r2SCAN+SOC run on Ba3Ga2 (C2/c), (110) surface, 6.1 Å film finished: density of states within about 0.2 eV of the Fermi level = 0.910 states/eV per atom
DFT-HSE06 run on Fe2LaSi (R3m), (11-20) surface, thickness t = 7.8 Å finished: density of states within about 0.2 eV of the Fermi level = 0.427 states/eV per atom, spin polarisation near the Fermi level = -21.58 %, largest spin moment on one atom = 2.892 μB
BEEF-vdW run on hcp Ag (P63/mmc), (10-11) surface, 6.6 Å film finished: density of states within about 0.2 eV of the Fermi level = 0.298 states/eV per atom
optB88-vdW run on Rh5Sc4Zr (P4/mmm) (remark: doubtful) finished: density of states within about 0.2 eV of the Fermi level = 0.501 states/eV per atom
optB88-vdW run on AlInSc, film with its surfaces parallel to the (11-20) planes, roughly 14 Å in thickness, outermost Al sites occupied by Cd finished: density of states within about 0.2 eV of the Fermi level = 0.613 states/eV per atom
DFT-HSE06 run on VSnS4 (Imma), (110) surface, 7.4 Å film finished: density of states within about 0.2 eV of the Fermi level = 0.143 states/eV per atom, largest spin moment on one atom = 1.702 μB
DFT-PBEsol run on NiAgSe3, (010) film, about 12 Å thick (on the ordered crystal's own axes), with S for the outermost Se finished: density of states within about 0.2 eV of the Fermi level = 0.651 states/eV per atom, spin polarisation near the Fermi level = 0.28 %, largest spin moment on one atom = 0.182 μB
HISS run on NbNi2Si2 (I4/mmm) finished: density of states within about 0.2 eV of the Fermi level = 0.263 states/eV per atom
SCAN+rVV10 run on CaRh2Si2 (I4/mmm), (100) surface, thickness t = 6.1 Å (remark: doubtful) finished: density of states within about 0.2 eV of the Fermi level = 0.519 states/eV per atom
PBEsol+SOC run on B2BaIr2 (I4/mmm), (101) surface, thickness t = 3.7 Å finished: density of states within about 0.2 eV of the Fermi level = 0.524 states/eV per atom
DFT-PBEsol run on Nb4RhTi4 (I4/mmm), (100) surface, thickness t = 9.6 Å finished: density of states within about 0.2 eV of the Fermi level = 1.206 states/eV per atom
r2SCAN+rVV10 run on Al5Ni4Ta (P4/mmm), (110) surface, thickness t = 6.0 Å (remark: doubtful) finished: density of states within about 0.2 eV of the Fermi level = 0.564 states/eV per atom
r2SCAN+SOC run on As2La2Rh (P63/mmc) finished: density of states within about 0.2 eV of the Fermi level = 0.633 states/eV per atom
DFT-r2SCAN run on LaP2PdRh (P4/nmm) finished: density of states within about 0.2 eV of the Fermi level = 0.367 states/eV per atom
r2SCAN+SOC run on LaRh2P2 (I4/mmm), (100) surface, 8.3 Å film finished: density of states within about 0.2 eV of the Fermi level = 0.550 states/eV per atom
DFT-r2SCAN run on Ag2Pt3 (P-3m1), (10-10) surface, thickness t = 9.5 Å finished: density of states within about 0.2 eV of the Fermi level = 0.728 states/eV per atom